1. ScB2As3 [P-3m1], at 4.5 GPa: PBEsol+SOC density of states within about 0.4 eV of the Fermi energy 0.500 states/eV per atom